PBEsol on HSE06 bands+SOC run on rhombohedral AlSiS [#166] finished: average hole mobility in the strained plane at 300 K = 144.3 cm²/Vs, hole mobility perpendicular to the strained plane at 300 K = 0.000 cm²/Vs
PBEsol on HSE06 bands+SOC run on GeS [P3m1] finished: average hole mobility in the strained plane at 300 K = 21.07 cm²/Vs, hole mobility perpendicular to the strained plane at 300 K = 101.3 cm²/Vs; vs measured: GeS (orthorhombic, Pnma): hole mobility 90 cm²/(V s)
PBEsol on HSE06 bands+SOC run on tetragonal Al2PSb [#115], under biaxial strain of -2% in the (110) plane (remark: doubtful) finished: average hole mobility in the strained plane at 300 K = 798.6 cm²/Vs
PBEsol on HSE06 bands+SOC run on rhombohedral germanium carbide [#166] (remark: doubtful) finished: average hole mobility in the strained plane at 300 K = 449.5 cm²/Vs, hole mobility perpendicular to the strained plane at 300 K = 787.3 cm²/Vs